Simulation summary

InGaO2 (P3m1), sheet, 2 layers by PBE+D3(BJ) (remark: doubtful) -> cleavage energy Ecl 0.3 J m⁻²